## clean NiSi(010) slab (Miller indices referred to the Pnma cell with b shortest), surface Ni atom (bonded to 5 Si, and to Cl of the adsorbate; level with the adsorbate-free surface's top heavy atom) beside intact adsorbed MoCl5, surface coverage 0.89 nm⁻²
r²SCAN ΔSCF on r²SCAN+rVV10 geometries results
remark: its lab check passed, but had no case like this; the thin slab distorts; the surface is metastable, as it has a lower form; partly dissociated, with a bond stretched by over 18%; at best metastable, as a reacted form is lower
binding energy offset of the nickel 2p3/2 photoemission peak from the substrate's own peak: -1.13 eV
Ni 2p3/2 initial-state shift vs. the substrate line: -0.94 eV
final-state contribution to the Ni 2p3/2 core-level shift relative to the substrate peak: -0.19 eV